Computed values

## Hf5Te4 (I4/m), substitutional molybdenum on the hafnium site (MoHf) (12-fold site), Mo doping level: 10%
r2SCAN meta-GGA results
density of states within about 0.4 eV of the Fermi energy: 0.458 states/eV per atom

## TaS2 (R-3m), substitutional germanium on the sulfur site (GeS) (site 1 of 2), Ge doping level: 25%
DFT-LDA results
density of states within about 0.4 eV of the Fermi energy: 0.522 states/eV per atom